Compound  Symmetry  Case  Method  Remark  Result  experimental value
InGaB2N4  I-42m  at 1.5 GPa  PET-OMAD-S (machine-learned potential)  -  average lattice thermal conductivity at 300 K 36.28 W/(m K); 300 K lattice thermal conductivity (LTC) transverse to the c axis 37.10 W/(m K); c-axis lattice thermal conductivity at 300 K 34.65 W/(m K); κl,avg (300 K, no isotope scattering) 37.01 W/(m K)  -
antifluorite K2O  Fm-3m  -  PET-MAD-S 1.6+D3(BJ) (machine-learned potential)  -  average lattice thermal conductivity at 300 K 4.555 W/(m K); κl,avg (300 K, no isotope scattering) 4.574 W/(m K)  -
AlB2N3  Imm2, No. 44  uniaxial strain ε = -1.5% along [010]  PET-OMAD-S (machine-learned potential)  -  average lattice thermal conductivity at 300 K 140.5 W/(m K); κl,avg (300 K, no isotope scattering) 148.8 W/(m K)  -
ordered Mg0.5Cd0.5S0.5Te0.5  R3m, No. 160  -  PET-MAD-S 1.6 (machine-learned potential)  -  average lattice thermal conductivity at 300 K 7.479 W/(m K); 300 K lattice thermal conductivity (LTC) transverse to the c axis 8.277 W/(m K); c-axis lattice thermal conductivity at 300 K 5.882 W/(m K); κl,avg (300 K, no isotope scattering) 7.721 W/(m K)  -
MgZnO2  P-6m2  +0.8% uniaxial strain along [1-100]  r2SCAN  -  average lattice thermal conductivity at 300 K 26.47 W/(m K); 300 K lattice thermal conductivity (LTC) transverse to the c axis 23.27 W/(m K); c-axis lattice thermal conductivity at 300 K 32.88 W/(m K); κl,avg (300 K, no isotope scattering) 27.52 W/(m K)  -
zinc-blende gallium nitride  -  -  PET-OMAD-S (machine-learned potential)  -  average lattice thermal conductivity at 300 K 181.7 W/(m K); κl,avg (300 K, no isotope scattering) 238.7 W/(m K)  GaN (P63mc): thermal conductivity 2 W/(cm K) (approximate)
scandium indium yttrium nitride Sc3In3YN7  R3m, No. 160  -  r2SCAN  doubtful: two programs disagree under PBEsol  average lattice thermal conductivity at 300 K 9.020 W/(m K); c-axis lattice thermal conductivity at 300 K 6.974 W/(m K); κl,avg (300 K, no isotope scattering) 9.027 W/(m K)  -
ordered Sc0.25In0.25Ga0.5N  P3m1, No. 156  -  PET-OMat-S (machine-learned potential)  -  average lattice thermal conductivity at 300 K 42.28 W/(m K); 300 K lattice thermal conductivity (LTC) transverse to the c axis 51.82 W/(m K); c-axis lattice thermal conductivity at 300 K 23.20 W/(m K); κl,avg (300 K, no isotope scattering) 43.70 W/(m K)  -
ordered Ga0.625Al0.375P0.625As0.375  P3m1, No. 156  -  PET-OMAD-S (machine-learned potential)  -  average lattice thermal conductivity at 300 K 27.82 W/(m K); 300 K lattice thermal conductivity (LTC) transverse to the c axis 33.24 W/(m K); c-axis lattice thermal conductivity at 300 K 17.00 W/(m K); κl,avg (300 K, no isotope scattering) 28.36 W/(m K)  -
3C-silicon carbide  F-43m, No. 216  -  PET-OMAD-S (machine-learned potential)  -  average lattice thermal conductivity at 300 K 490.4 W/(m K); κl,avg (300 K, no isotope scattering) 573.9 W/(m K)  thermal conductivity 490 W/(m K) (β (3C), single crystal, 300 K)
ordered Ga0.125Al0.875N  Cmmm, No. 65  -  PET-OMat-S (machine-learned potential)  -  average lattice thermal conductivity at 300 K 25.25 W/(m K); κl,avg (300 K, no isotope scattering) 25.34 W/(m K)  -
ordered Mg0.75Zn0.25O  P-6m2, No. 187  -  r2SCAN  -  average lattice thermal conductivity at 300 K 32.52 W/(m K); 300 K lattice thermal conductivity (LTC) transverse to the c axis 29.84 W/(m K); c-axis lattice thermal conductivity at 300 K 37.86 W/(m K); κl,avg (300 K, no isotope scattering) 33.88 W/(m K)  -
ordered CdSe0.5Te0.5  Pmm2, No. 25  -  PET-OMAD-S (machine-learned potential)  -  average lattice thermal conductivity at 300 K 3.609 W/(m K); κl,avg (300 K, no isotope scattering) 3.663 W/(m K)  -
LiYOS  P4/nmm, No. 129  -  r2SCAN  -  average lattice thermal conductivity at 300 K 9.862 W/(m K); 300 K lattice thermal conductivity (LTC) transverse to the c axis 13.00 W/(m K); κl,avg (300 K, no isotope scattering) 10.05 W/(m K)  -
ordered Hf0.5Zr0.5O2  Cmmm, No. 65  at 6 gigapascals  PET-OMAD-S (machine-learned potential)  -  average lattice thermal conductivity at 300 K 16.84 W/(m K); κl,avg (300 K, no isotope scattering) 16.98 W/(m K)  -
MgCd2S2Se  I-4m2, No. 119  +0.8% (001) biaxial strain  PET-MAD-S 1.6 (machine-learned potential)  -  average lattice thermal conductivity at 300 K 7.513 W/(m K); 300 K lattice thermal conductivity (LTC) transverse to the c axis 8.412 W/(m K); κl,avg (300 K, no isotope scattering) 7.716 W/(m K)  -